{"compound": "α-AlF3(01-12) with one extra AlF3 formula unit", "system": "reaction Al* + 3 F* + 2 HBr(g) → AlFBr2(g) + 2 HF(g) at the added Al atom (originally bonded to 5 F), 1.92 nm² surface cell", "method": "ωB97M-V//r2SCAN+rVV10", "remark": "r2SCAN+rVV10 missed its lab check on which materials etch", "ΔE_overall per atom removed [eV]": 3.75}
{"compound": "am-HfO2 with 6.7 F per nm² of surface", "system": "reaction Hf* + 4 F* + Hacac(g) → Hf vacancy + HfF3(acac)(g) + HF(g) at a top Hf atom (originally bonded to 5 F and 1 O), 1.19 nm² surface cell", "method": "rev-vdW-DF2//r2SCAN+rVV10", "remark": "r2SCAN+rVV10 missed its lab check on which materials etch; one patch of a glass that a learned potential made; the surface is metastable, as it has a lower form", "ΔE_overall per atom removed [eV]": 3.23}
{"compound": "fluorine-terminated bixbyite-type In2O3(111) with a F surface density of 3.4 nm⁻²", "system": "reaction In* + 3 F* + 2 H2(g) → In vacancy + InH2F(g) + 2 HF(g) at a top In atom (originally bonded to 3 O and 3 F), 1.78 nm² surface cell", "method": "HSE06-D3(BJ)//r2SCAN+rVV10", "remark": "r2SCAN+rVV10 missed its lab check on which materials etch", "ΔE_overall per atom removed [eV]": 6.40}
{"compound": "bulk crystalline ZnF2", "space_group": "P42/mnm", "system": "etch reaction ZnF2(s) + 2 HCl(g) → ZnCl2(g) + 2 HF(g)", "method": "HSE06-D3(BJ)//r2SCAN+rVV10", "remark": "only r2SCAN+rVV10 has a lab check's verdict", "ΔE_overall per atom removed [eV]": 1.13}
{"compound": "bulk crystalline NiCl2", "space_group": "R-3m", "system": "etch reaction NiCl2(s) + Htfac(g) → NiCl(tfac)(g) + HCl(g) (tfac = trifluoroacetylacetonate)", "method": "HSE06-D3(BJ)//r2SCAN+rVV10", "remark": "only r2SCAN+rVV10 has a lab check's verdict", "ΔE_overall per atom removed [eV]": 2.34}
{"compound": "CoCl2(10-14)", "system": "reaction Co* + 2 Cl* + Hhfac(g) → Co vacancy + CoCl(hfac)(g) + HCl(g) at a top Co atom (originally bonded to 5 Cl), 1.49 nm² surface cell", "method": "r2SCAN+rVV10", "remark": "this method missed its lab check on which materials etch", "ΔE_overall per atom removed [eV]": 2.48}
{"compound": "amorphous form of ZrF4", "system": "reaction Zr* + 4 F* + 2 HCl(g) → Zr vacancy + ZrF2Cl2(g) + 2 HF(g) at a top Zr atom (originally bonded to 6 F), 1.39 nm² surface cell", "method": "ωB97M-V//r2SCAN+rVV10", "remark": "r2SCAN+rVV10 missed its lab check on which materials etch; one site of one small amorphous model", "ΔE_overall per atom removed [eV]": 3.41}
{"compound": "fluorinated α-Al2O3 (0001) surface with an F coverage of 15.3 nm⁻²", "system": "reaction Al* + 3 F* + 2 SiCl4(g) → Al vacancy + AlFCl2(g) + 2 SiFCl3(g) at a top Al atom (originally bonded to 3 O and 3 F), 1.37 nm² surface cell", "method": "ωB97M-V//r2SCAN+rVV10", "remark": "r2SCAN+rVV10 missed its lab check on which materials etch", "ΔE_overall per atom removed [eV]": 4.06}
{"compound": "amorphous form of HfF4", "system": "reaction Hf* + 4 F* + SiCl4(g) → Hf vacancy + HfF3Cl(g) + SiFCl3(g) at a top Hf atom (originally bonded to 6 F), 1.39 nm² surface cell", "method": "RPBE//r2SCAN+rVV10", "remark": "r2SCAN+rVV10 missed its lab check on which materials etch; one site of one small amorphous model", "ΔE_overall per atom removed [eV]": 0.46}
{"compound": "bulk crystalline MgCl2", "space_group": "R-3m", "system": "etch reaction MgCl2(s) + HBr(g) → MgClBr(g) + HCl(g)", "method": "rev-vdW-DF2//r2SCAN+rVV10", "remark": "only r2SCAN+rVV10 has a lab check's verdict", "ΔE_overall per atom removed [eV]": 2.34}
{"compound": "bare wurtzite ZnO(10-10)", "system": "reaction Zn* + 2 HCl(g) + 2 N2H4(g) → Zn vacancy holding 2 H + ZnCl2(N2H4)2(g) at a top Zn atom (originally bonded to 3 O), 1.34 nm² cell", "method": "r2SCAN+rVV10", "remark": "not checked against measurements; the last uptake includes an O atom's return to its site", "ΔE_overall per atom removed [eV]": -3.28}
{"compound": "ZrF4 (β polymorph), (100) surface", "system": "reaction Zr* + 4 F* + 4 Sn(acac)2(g) → Zr vacancy + Zr(acac)4(g) + 4 SnF(acac)(g) at a top Zr atom (originally bonded to 6 F), 1.54 nm² surface cell", "method": "r2SCAN+rVV10", "remark": "this method missed its lab check on which materials etch", "ΔE_overall per atom removed [eV]": 2.61}
{"compound": "ScF3(100) at its fivefold site", "system": "reaction Sc* + 3 F* + H(Me2amd)(g) → Sc vacancy + ScF2(Me2amd)(g) + HF(g) (Me2amd = N,N'-dimethylacetamidinate) at a top Sc atom (originally bonded to 5 F), 1.62 nm² surface cell", "method": "rev-vdW-DF2//r2SCAN+rVV10", "remark": "r2SCAN+rVV10 missed its lab check on which materials etch; the vacancy's form may be peculiar to r2SCAN+rVV10", "ΔE_overall per atom removed [eV]": 4.98}
{"compound": "bulk crystalline LaF3", "space_group": "P-3c1", "system": "etch reaction LaF3(s) + H(Me2amd)(g) → LaF2(Me2amd)(g) + HF(g) (Me2amd = N,N'-dimethylacetamidinate)", "method": "rev-vdW-DF2//r2SCAN+rVV10", "remark": "only r2SCAN+rVV10 has a lab check's verdict", "ΔE_overall per atom removed [eV]": 4.34}